DFT results

LAK with a full core hole on r2SCAN geometries gives an O atom (neighbours Ga at 1.81 Å (which has 4 O), Zn at 1.83 Å (3 O), Zn at 1.96 Å (4 O); 2.87 Å from the defect) at an O vacancy (charge +2; the missing O was bonded to 1 In, 1 Ga and 1 Zn; nearest metals Zn at 2.4 Å, Ga at 2.8 Å, In at 2.9 Å, Ga at 3.1 Å and Ga at 3.2 Å) in a-In–Ga–Zn–O with cation ratio In:Ga:Zn = 1:2:1 (1 eV broadening, energy scale calibrated to ZnO's measured peak) (remark: such values missed their lab check; a learned potential made the glass) a photon energy at which the O K-edge absorption cross section first reaches 0.25 Mb of 531.80 eV, an intensity-weighted mean energy of the O K-edge absorption (528–548 eV) of 538.33 eV, an energy position of peak 1 of 3 in the O K-edge X-ray absorption near-edge structure of 534.9 eV, an O K-edge absorption peak energy (2nd of 3 peaks) of 538.4 eV and an E_peak (O K-edge absorption, peak 3 of 3) of 543.9 eV.